When NiRhPdGa [F-43m] (+2% biaxial strain in the (001) plane, other dimensions held) is calculated with DFT-PBEsol, the total magnetic moment per atom is 0.2 μB/atom. We ran DFT-HSE06 on bcc V and found that its electronic density of states near the Fermi level (within about 0.2 eV) is 1.302 states/eV per atom and its avg. Fermi velocity v_F is 5.289 10⁵ m/s. When intermetallic Y3CoZn2 [P4/mmm, #123] is calculated with DFT (LDA), the mean atomic volume is 20 Å³/atom. When orthorhombic SiS2 [Ibam, #72] (+2% [001] uniaxial strain) is calculated with MACE-MPA-0+D3(BJ) (machine-learned potential), the strain energy is 3.529 meV per atom and the applied uniaxial stress (σ > 0 for tension) is 2.328 GPa.